DFT results

r²SCAN ΔSCF on r²SCAN+rVV10 geometries gives a surface Si atom (bonded to N and 2 Si, and to F of the adsorbate; 1.7 Å below the adsorbate-free surface's top heavy atom) beside reacted SF6 (split into F4S (with no bond to the surface) and 2 × F (on Si)) on NH<sub>2</sub>- and H-passivated Si(100)-2×1 (one of each per dimer, NH<sub>2</sub> lining one side of the row and H the other) (adsorbed at an areal density of 0.85/nm²) (remark: its lab check passed, but had no case like this; other products may be lower) a core-level Si 2p3/2 binding energy (from the vacuum level of the adsorbate-free surface, calibrated to one measured line) of 105.02 eV, a core-level Si 2p3/2 binding-energy shift (relative to the substrate's own line) of 1.77 eV, an initial-state part of the Si 2p3/2 shift (relative to the substrate's own line) of 1.03 eV and a final-state (screening) part of the Si 2p3/2 shift (relative to the substrate's own line) of 0.74 eV.
PBEsol ΔSCF on r²SCAN+rVV10 geometries predicts that a Si atom (in H2ISi; bonded to 2 H and I, and to Ti of the surface) of the adsorbed product of the step SiH2I2 → SiH2I* + I* on TiN(100) (clean surface) (adsorbed at an areal density of 0.86/nm²) (remark: its lab check passed, but had no case like this; the program warned about the relaxation's electronic state; the product may have lower forms) has a core-level Si 2p3/2 binding energy (from the Fermi level, calibrated to one measured line) of 100.18 eV.